Computed values

[LC-ωPBE-D3(BJ)/SMD//B3LYP-D4] the aqueous cleavage of the Si-N bond of Si(OH)3-N(SiH3)2 (a cluster model of silicon nitride) by two HF, 3 further explicit waters, etchant at 1 mol/L, its parts already together, an alternative to the lowest path found, associative path (remark: this method missed its lab check; ωB97M-V's Si-N barriers are far below those from measured etch rates): ΔG‡(25 °C, largest rise from reactants or any earlier minimum) = 72.1 kJ mol⁻¹
[ωB97X-D3(BJ)] gaseous ReO3(OH)⁻, doublet, anion of: hydroxotrioxorhenium: shortest centre–ligand Re–O bond distance = 1.723 Å, maximum Re–O distance (central atom to ligand) = 1.942 Å, smallest O–Re–O valence angle = 88 °, maximum O-Re-O angle = 116 °
[HSE06-D3(BJ)//r2SCAN+rVV10] otherwise hydrogen-covered (111) surface of silicon, reaction CH3* + H* → CH4(g) (recombinative desorption) at two neighbouring top atoms (Si-CH3 and Si-H), 1.15 nm² supercell (remark: its k-points omit Γ, so the gap may be too wide): theoretical thin-slab band gap with surface states for the starting surface = 1.68 eV, position of the slab's highest filled level on the vacuum scale prior to the reaction step = -5.10 eV, slab LUMO energy relative to vacuum before the reaction step = -3.42 eV, theoretical band gap E_g of the thin slab with surface states at the transition-state geometry = 1.66 eV
[PBE0-D3(BJ)//ωB97X-D3(BJ)] gas-phase DEA reaction e⁻ + BiO → Bi + O⁻ (remark: not checked against measurements): thermodynamic energy threshold E_thr at 0 K = 2.10 eV
[r2SCAN ΔSCF] amorphous InGaZnO4 of low density (5.53 g/cm³), O atom (neighbours Ga at 1.93 Å (which has 4 O), Ga at 1.96 Å (4 O), Ga at 1.97 Å (4 O), Ga at 2.13 Å (5 O); 2.21 Å from the defect) at an O vacancy (charge +2; the missing O was bonded to 2 Ga and 1 Zn; nearest metals Ga at 1.8 Å, Zn at 2.0 Å, Ga at 2.1 Å, Ga at 3.3 Å and Ga at 3.7 Å) (remark: not checked against measurements; a learned potential made the glass; without the cell's charged background, about 0.2 eV higher per unit of positive charge): E_B(O 1s) − ⟨E_B(O 1s, defect-free film)⟩ = 1.53 eV
[transition-state theory on optB88-vdW//r2SCAN+rVV10] amorphous SiO2 with 4.1 OH per nm², reaction [C2F3O2]* + Mo(CO)6 → [C2F3O2]Mo(CO)5* + CO at a full inhibitor layer of CF3COOH (bound by CF3COOH + OH* → C2O2F3* + H2O; 3.4 per nm²), less one molecule per cell,, 1.45 nm² cell, gas at 10 Pa (remark: not checked against measurements; an unconfirmed saddle; one patch of a glass that a learned potential made; the separated products may be too high; the slab has a lower form; with estimated vibrations): lg(r_net / s⁻¹) per site, competing pathways excluded, T = 150 °C = -8.5, lg(r_net / s⁻¹) per site, competing pathways excluded, T = 250 °C = -6.8, lg(r_net / s⁻¹) per site, competing pathways excluded, T = 350 °C = -5.6
[ωB97M-V//ωB97X-D3(BJ)] CuCl(PH3)⁺ → Cu(PH3)⁺ + Cl (gas phase) (remark: not checked against measurements; the double hybrid and the other functionals disagree): 0 K dissociation energy = 1.49 eV
[r2SCAN+rVV10] clean GaN(10-10) surface with an adsorbed Pd_4 cluster, most stable isomer lying flat on the surface: shortest Pd-Pd internuclear distance in the cluster = 2.58 Å, shortest adsorbate–N(surface) distance = 2.00 Å, net Bader charge of the cluster = -0.08 e, μ_spin(cluster), Hirshfeld = 1.4 μB, adhesion energy relative to the free cluster frozen in its supported geometry (positive = bound) = 8.77 eV
[PBE0-D3(BJ)//ωB97X-D3(BJ)] electron-impact ion-pair formation from gas-phase GeH3(SH) yielding GeH3⁺ and SH⁻ (remark: not checked against measurements): thermodynamic energy threshold E_thr at 0 K = 9.09 eV
[rev-vdW-DF2] dissociation step *CHCCC → *CHC + *C2 on the (0001) facet of Ru (remark: not checked against measurements): energy change of the surface reaction, each species adsorbed on its own = -0.20 eV
[LAK on r2SCAN geometries] In2O3 with an amorphous structure, O atom (bonded to 4 In; 3.17 Å from the defect) at an O vacancy holding one H (charge +1; as H on metal; the missing O was bonded to 3 In; nearest metals In at 1.9 Å, In at 2.3 Å, In at 2.4 Å, In at 3.4 Å and In at 4.0 Å) (remark: such values missed their lab check; a learned potential made the glass): nuclear quadrupole coupling constant C_Q of ¹⁷O = 1.17 MHz
[r2SCAN+rVV10//rev-vdW-DF2] elementary step CH3CH* + O* → CH2CH* + OH* on Rh(111) (remark: not checked against measurements; the slab's lower magnetic state isn't used): energy change of the surface reaction, each species adsorbed on its own = 0.12 eV
[CCSD(T)//ωB97X-D3(BJ)] gas-phase dissociative electron attachment e⁻ + IrMe3 → IrMe2 + CH3⁻ (remark: not checked against measurements): thermodynamic energy threshold E_thr at 0 K = 2.65 eV
[ωB97M-V/C-PCM//B3LYP-D4] HF2⁻-induced rupture of the Si–Cl bond of SiCl(OH)2-Cl in aqueous media, 1 M etchant, 3 more waters treated explicitly, associative channel (remark: this method missed its lab check): ΔG(separated reactants → reactant complex) at 25 °C = -2.1 kJ mol⁻¹, ΔG_TS1 relative to the sum of the isolated reactants (Si–F bond making, T = 25 °C) = 30.1 kJ mol⁻¹, ΔG(INT) vs. separated reactants (adduct, 25 °C) = -28.6 kJ mol⁻¹, Gibbs energy at 25 °C of the second transition state, where the silicon–chlorine bond breaks, referenced to infinitely separated reactants = -25.4 kJ mol⁻¹, ΔG of the product complex vs. separated reactants (25 °C) = -80.6 kJ mol⁻¹
[ωB97X-D3(BJ)] gaseous AsMe2(SMe), name: (methanethiolato)dimethylarsine: net Hirshfeld charge on the As atom = 0.17 e, net Hirshfeld charge of each methyl (CH3) ligand = -0.04 e, Hirshfeld charge on the methanethiolato ligand = -0.10 e
[r2SCAN on r2SCAN+rVV10 geometries] amorphous HfO2 surface at a coverage of 6.7 OH per nm², Mo atom (bonded to O and 4 Cl, and to O of the surface) of intact adsorbed MoOCl4, adsorbed at a surface density of 0.84 × 10¹⁴ per cm² (remark: one small patch, and a learned potential made the glass; at best metastable, as a reacted form is lower; a bond of the surface opens; less sure, as electrons probably drifted into a level that the hole pulls down): final-state Bader charge of Mo, including the core-hole charge = 2.10 e, Bader electron gain ΔN of the adsorbate in response to core ionization (overestimates the transferred charge) = 0.55
[r²SCAN] silicon at the Σ3 (111)[1-10] symmetric tilt grain boundary in fcc iridium, 1 solute atom per 0.77 nm² (remark: not checked against measurements): free surface segregation energy E_seg (bulk Ir substitutional reference, most stable site on either fracture surface, exothermic negative) = -0.93 eV
[harmonic transition-state theory on rev-vdW-DF2] Mo(NH2)(OH)* dissociation to MoO(NH2)* and H* on the Mo/N termination of β-Mo2N(001) (remark: this method missed its lab check on barriers): lg(k_rev/s⁻¹) at 300 °C, site-normalised, unit coverages = -0.6
[LAK on r2SCAN geometries] amorphous In-Ga-Zn oxide (In:Ga:Zn = 5:1:6), O atom (neighbours Zn at 2.00 Å (which has 3 O), In at 2.11 Å (5 O), Zn at 2.17 Å (5 O), In at 2.31 Å (6 O); 2.94 Å from the defect) at an O vacancy (charge +1; the missing O was bonded to 4 Zn; nearest metals Zn at 1.8 Å, Zn at 1.8 Å, Zn at 1.9 Å, Zn at 2.1 Å and Ga at 3.4 Å) (remark: not checked against measurements; a learned potential made the glass; it may ionize in a larger cell; this form is never the stable one in HSE06): contact hyperfine parameter for O-17 = -38.8 MHz, ¹⁷O HFC tensor principal value of least magnitude = -31.7 MHz, intermediate-magnitude principal component of the oxygen-17 hyperfine interaction = -32.0 MHz, principal value of A(¹⁷O) with the largest magnitude = -52.8 MHz
[r2SCAN+rVV10] bare (110) face of molybdenum, Mo(CO)6 adsorbed on a full inhibitor layer of acetylacetone (enol) (bound by Hacac → C5H7O2* + ½ H2; 3.3 per nm²), 1.54 nm² supercell: closest C···H contact, C of the molecule to H of an inhibitor = 2.71 Å, z(Mo, precursor) − z(top heavy atom, undisturbed layer) = 3.4 Å, total Bader charge of the adsorbed molecule = -0.04 e
[ωB97M-V//r2SCAN+rVV10] amorphous Si3N4 with surface densities of 4.3 NH2 and 4.3 NH per nm², reaction N-H* + Hf(MeCp)2Me2 → N-Hf(MeCp)Me2* + MeCpH (Hf(MeCp)2Me2 = dimethylbis(methylcyclopentadienyl)hafnium), 2.33 nm² supercell (remark: r2SCAN+rVV10 missed its lab check on barriers; its edge-sharing tetrahedra may be unusually reactive; one patch of a glass that a learned potential made; the slab has a lower form): transition-state energy relative to the adsorbed state = 1.98 eV, TS energy relative to separated reactants = 1.01 eV
[r2SCAN+rVV10] NiAl(110) + 26.0 H/nm² (adsorbed on the bare surface), 0.92 nm² surface cell (remark: a rebuilt layer, which a real surface needn't reach): number of broken back bonds per cell = 12
[rev-vdW-DF2//r2SCAN+rVV10] NiCl2 bulk in R-3m, etch reaction NiCl2(s) + HNMe2(g) → NiCl(NMe2)(g) + HCl(g) (remark: only r2SCAN+rVV10 has a lab check's verdict): overall energy of reaction per atom etched = 2.58 eV
[optB86b-vdW on r2SCAN geometries] RuAl in Pm-3m, Mo diffusing by the vacancy mechanism, replacing aluminum, with an aluminum-site vacancy as its partner (remark: not checked against measurements; activation energies built on it missed their lab check): 3D migration barrier = 3.84 eV, E_saddle,max (solute hops) − E_min (solute–vacancy pair) = 3.84 eV
[ωB97M-V//ωB97X-D3(BJ)] gas-phase dissociative ionization e⁻ + AlMe(iPr) → Al(iPr)⁺ + CH3 + 2 e⁻ (remark: not checked against measurements): thermodynamic energy threshold E_thr at 0 K = 8.94 eV
[r²SCAN] amorphous In-Ga-Zn-O (In:Ga:Zn = 3:1:2), In atom (bonded to 6 O at 2.12 to 2.40 Å), quenched, defect-free, sample ID 7 (remark: such values missed their lab check, which had only other elements; a learned potential made the glass): C_Q(¹¹⁵In) = 303 MHz, electric field gradient asymmetry parameter = 0.42
[PBEsol on rescaled r2SCAN geometries] Os in P63/mmc, free-standing (0001) slab, 0.65 nm thick,, thickness 3 ML, temperature 300 K, current direction [1-100] (remark: not checked against measurements): ballistic conductance per width G/W at -0.2 eV relative to the Fermi level = 10.2 G₀/nm, ballistic conductance per width G/W at -0.1 eV relative to the Fermi level = 11.8 G₀/nm, ballistic conductance per width G/W at +0.1 eV relative to the Fermi level = 12.4 G₀/nm, ballistic conductance per width G/W at +0.2 eV relative to the Fermi level = 12.6 G₀/nm
[B2GP-PLYP-D3(BJ)//ωB97X-D3(BJ)] gas-phase dissociative ionization e⁻ + CF3COMe → CH3C(O)CF2⁺ + F + 2 e⁻, parent molecule: 1,1,1-trifluoroacetone (remark: this method's mean absolute error is over its lab check's limit): thermodynamic energy threshold E_thr at 0 K = 13.58 eV
[r2SCAN + transition-state theory with a kT/h prefactor] V_O defect in the interface region of a-SiO2 on a-InGaZnO4, interface model 2, 6.4 Å into the amorphous InGaZnO4 from interface 2, total charge 0, reaction: the O vacancy + H2 → 2 H on its cations (remark: one path at one site in one model; not checked against measurements): log10(k_rev/s⁻¹) with zero-point energy correction at 125 °C = -0.9, log10(k_rev/s⁻¹) with zero-point energy correction at 400 °C = 4.9
[r2SCAN-D4//ωB97X-D3(BJ)] the gas-phase dissociative electron attachment e⁻ + SeO2(OH)2 → SeO2(OH)⁻ + OH (remark: not checked against measurements): thermodynamic energy threshold E_thr at 0 K = -1.07 eV
[harmonic transition-state theory on rev-vdW-DF2] CH2CNCH2* → CH2NC* + CH2* on Si-terminated CoSi2(111) (remark: this method missed its lab check on barriers): lg(k_fwd/s⁻¹) at 200 °C = 6.5, lg(k_fwd/s⁻¹) at 300 °C = 7.7, lg(k_fwd/s⁻¹) at 400 °C = 8.5, lg(k_rev/s⁻¹) at 300 °C, site-normalised, unit coverages = 8.0
[r²SCAN] B4C in Cm, O substitutional on C, substitutional site 2a, coordination number 4 with B ligands, mean bond length at the site 1.56 Å: Bader charge of the O atom in charge state +2 = -1.63 e, Bader charge of the O atom in charge state 0 = -1.70 e